## rhombohedral Sb₂Te₃ in R3̄m, H interstitial
HSE06 hybrid DFT results
shortest H–Te separation, defect charge +1: 1.90 Å
shortest H–Sb separation, defect charge -1: 1.72 Å